Computed values

r2SCAN+rVV10 gives orthorhombic CrAgCs2Te4(001) in Fddd, #70 a work function of 3.87 eV. r2SCAN predicts that trigonal Au14Ba13As14(11-21) in P-3, #147 has a work function of 3.51 eV. r2SCAN+rVV10 predicts that the (0001) surface of Rb6Bi7Te14 in P-3m1 has a work function of 5.95 eV. r2SCAN+rVV10 predicts that trigonal Ir2Si(0001) in P-3m1, #164 has a work function of 4.53 eV. r2SCAN predicts that triclinic Hf6Ra2N9(100) in P-1, #2 has a work function of 2.65 eV. r2SCAN predicts that tetragonal Ni4HfSi2(211) in P42/mnm, #136 (no spin) has a work function of 4.67 eV. r2SCAN gives the (100) surface of NaMo2O5 in C2/m a work function of 3.22 eV. r2SCAN predicts that cubic Al3Pa(111) in Pm-3m, #221 has a work function of 3.72 eV. r2SCAN gives hexagonal WTiC2(10-10) in P63/mmc, #194 a work function of 5.18 eV. r2SCAN predicts that hexagonal Al3RuLa2(11-22) in P63/mmc, #194 has a work function of 3.15 eV. r2SCAN gives monoclinic Pd4Sb(40-3) in C2/m, #12 a work function of 4.79 eV. r2SCAN gives tetragonal GaCu6Ge(113) in P4/mmm, #123 a work function of 4.71 eV.